perovskite CdCsF3, biaxial ε∥ = +1%, (001) plane by HSE06@PBE => calculated minimum direct band gap 6.526 eV
vacancy-ordered double perovskite ZrRb2Cl6, cell parameters taken from Rb2TiCl6 by r²SCAN => calculated minimum direct band gap 3.953 eV
ordered Mg0.5Hg0.5S (P-4m2), biaxial ε∥ = -1%, (001) plane by GGA-PBEsol => calculated minimum direct band gap 1.036 eV
brucite MgH2O2, biaxial ε∥ = +1%, (0001) plane by GW (G0W0 from LDA) => calculated minimum direct band gap 7.506 eV